Calculated properties

Calculations on MgZrNiCu (F-43m, #216) with r2SCAN yield a compression modulus of 119 GPa. Calculations on La4GeTe3 (Cmmm) with r2SCAN+rVV10 yield a lanthanum 5d density of states at the Fermi energy per eV per lanthanum atom of 0.62, a lanthanum 4f density of states at the Fermi energy per eV per lanthanum atom of 0.10, a germanium 4s density of states at the Fermi energy per eV per germanium atom of 0.002, a germanium 4p density of states at the Fermi energy per eV per germanium atom of 0.11, a tellurium 5s density of states at the Fermi energy per eV per tellurium atom of 0.002 and a tellurium 5p density of states at the Fermi energy per eV per tellurium atom of 0.062. With r2SCAN, we obtain for La₃ZnAl₂ (P4/mmm, #123) a wavelength of the reflectance dip of 620 nm and a R_min at the reflectivity dip of 56 %. Calculations on Ba₇Mn(BO₃)₆ (R-3, #148) with r2SCAN+U yield a shear modulus of 30.4 GPa, a tensile modulus of 80.0 GPa, a Poisson ratio of 0.31, a mass density of 4.88 g/cm3, a bulk modulus under hydrostatic loading of 69.7 GPa and a universal elastic anisotropy index of 0.12. Calculations on La₅Au₂Sb (I4/mcm, #140) with r2SCAN yield a saturation magnetization of 0.055 T and a P(E_F) of 13 %. Calculations on La₇MnBr₁₂ (P-1, #2) with r2SCAN+rVV10 yield a saturation magnetization of 0.012 T and a P(E_F) of -7 %. With HSE06, we obtain for NiVO₄ (C2/m, #12) a theoretical band-gap energy of 1.13 eV. With r2SCAN, we obtain for LaNi₃Ga₂ (P6/mmm, #191) a density of states at the Fermi energy of 0.54 per eV per atom. With r2SCAN, we obtain for Rh3PtSn (P-1) a saturation magnetization of 0.11 T and a P(E_F) of 0.0 %. Calculations on Ce2N2S (P-3m1) with r2SCAN yield an electron DOS mass m_de of 5.1 m_0, a 300 K effective density of conduction-band states N_C of 2.9e+20 per cm³, a splitting between the lowest and second-lowest conduction bands of 0.17 eV, a hole effective mass of 1.4 m_0, a density of states effective mass of holes of 4.0 m_0 and an effective density of states for holes at T = 300 K of 2e+20 per cm³. With r2SCAN, we obtain for LiPO2F2 (C2/c) a m_e* (3° from c*) of 0.66 m_0, an electron effective mass along [010] of 0.67 m_0 and a conduction-band effective mass at 3° from the a axis of 0.68 m_0. With r2SCAN, we obtain for LaAu₆In₂ (Immm, #71) a mean La Bader volume of 21.2 Å^3, a mean Au Bader volume of 23.4 Å^3 and a mean In Bader volume of 18.5 Å^3. Calculations on Cu₄Au₃ (Immm, #71) with r2SCAN yield a cell volume per atom of 14.1 Å3/atom. Calculations on Y₃RhPt₂ZnSn₂ (Amm2, #38) with r2SCAN yield an average net Bader charge per Y atom of 1.74 e, an average net Bader charge per Rh atom of -1.23 e, an average net Bader charge per Pt atom of -1.85 e, an average net Bader charge per Zn atom of -0.13 e and an average net Bader charge per Sn atom of -0.07 e. With r2SCAN+rVV10, we obtain for Cs₃RbBr₄ (Cmmm, #65) an average net Bader charge per Cs atom of 0.83 e, an average net Bader charge per Rb atom of 0.85 e and an average net Bader charge per Br atom of -0.84 e. Calculations on Cs₂Ce₂Se₃S (P3m1, #156) with HSE06 yield a theoretical minimum direct band gap of 2.96 eV. Calculations on RbYbI₃ (Pnma, #62) with r2SCAN+rVV10 yield a centre of gravity of the occupied I 5p states with respect to the top of the valence band of -4.29 eV. With r2SCAN+rVV10, we obtain for Si₂Te₃ (P-31m, #162) a V_zz(Te) of 30.3 ×10²¹ V/m² and an electric field gradient asymmetry η at the tellurium nucleus of 0.08. With r2SCAN+U, we obtain for MoO₂ (Pnma, #62) a formation energy from the elements of -1.97 eV/atom. Experiment gives MoO2 (P21/c) a formation enthalpy of -583.7 kJ/mol (298 K, nonstoichiometric compound). With r2SCAN+rVV10, we obtain for Cs₂AsH (Cmcm, #63) an electron effective mass along the c axis of 0.29 m_0, an electron effective mass m_e* along the a direction of 0.29 m_0 and an electron effective mass along [010] of 0.48 m_0. Calculations on Cs₃AtCl₂ (P-3m1, #164) with r2SCAN+rVV10 yield an electron DOS mass m_de of 0.37 m_0, a 300 K effective density of conduction-band states N_C of 5.6e+18 per cm³, a splitting between the lowest and second-lowest conduction bands of 1.26 eV, a hole effective mass of 3.9 m_0, a density of states effective mass of holes of 6.5 m_0 and an effective density of states for holes at T = 300 K of 4.2e+20 per cm³. With r2SCAN, we obtain for Ca2SnRuO6 (P21/c) a K/G of 2.21, a longitudinal wave speed c_L of 7.11 km/s, a v_t of 3.78 km/s, an average sound speed v_avg of 4.22 km/s, a Debye temperature T_D of 550 K and a lower limit of lattice thermal conductivity of 1.6 W m⁻¹ K⁻¹. Calculations on MgAlIO₆ (P-31c, #163) with r2SCAN yield an effective mass of conduction electrons within the a–b plane of 0.55 m_0 and an electron effective mass along the c axis of 0.79 m_0. Calculations on Y₂TaPt₉ (P4/mmm, #123) with r2SCAN yield an intraband plasma frequency of 3.14 eV, an rms Fermi velocity ⟨v_F²⟩^(1/2) of 4.56 ×10⁵ m/s, a ρ_0 × λ of 26.3 ×10⁻¹⁶ Ω m², a lowest free-carrier plasma energy of 3.13 eV, a maximum plasma energy ħω_p of 3.15 eV and a product of bulk resistivity and mean free path (ρ_0λ) along the optimal axis of 26.1 ×10⁻¹⁶ Ω m². Calculations on ScZr₄Co₅ (P4/mmm, #123) with r2SCAN yield a cell volume per atom of 16.4 Å3/atom. Calculations on Pd₃SnSb (Cm, #8) with r2SCAN yield an unscreened Drude plasma energy of 4.85 eV, a lowest unscreened intraband plasma energy over electric-field directions of 3.96 eV, an energy of the lowest plasmon mode of 13.73 eV, a plasmonic figure of merit −ε′/ε″ at 633 nm of 0.31, a solar absorptance of an opaque sample of 40 % and a luminous transmittance T_lum for a 10 nm thin film of 29 %. With r2SCAN, we obtain for BaSrGaAl (Amm2, #38) a ρλ figure of merit along the worst transport axis of 54.4 ×10⁻¹⁶ Ω m². With r2SCAN, we obtain for K₂Cd(N₃)₄ (C2/m, #12) an electron band mass of 4.70 m_0. With r2SCAN, we obtain for NbMn₄Ga (F-43m, #216) an unscreened Drude plasma energy of 2.49 eV, an energy of the lowest plasmon mode of 16.82 eV, a plasmonic figure of merit −ε′/ε″ at 633 nm of 0.15, a solar absorptance of an opaque sample of 37 %, a luminous transmittance T_lum for a 10 nm thin film of 15 % and an average interband dielectric loss factor ε″ over the 800–2500 nm band of 51. With r2SCAN, we obtain for Ni₃Cu₂Ge (Cmmm, #65) a volume-specific absorption cross-section σ_abs/V of a small sphere in H₂O (400–700 nm) of 19 μm²/μm³ and a volume-specific absorption cross-section σ_abs/V of a small sphere in H₂O (700–1350 nm) of 4.4 μm²/μm³. With r2SCAN, we obtain for BaYSn (P4/nmm, #129) a barium 5d density of states at the Fermi energy per eV per barium atom of 0.12, an yttrium 4d density of states at the Fermi energy per eV per yttrium atom of 0.16, a tin 5s density of states at the Fermi energy per eV per tin atom of 0.002 and a tin 5p density of states at the Fermi energy per eV per tin atom of 0.029. With r2SCAN, we obtain for TiPt₅As (P4/mmm, #123) a D(E_F) with spin-orbit interaction of 0.73 per eV per atom.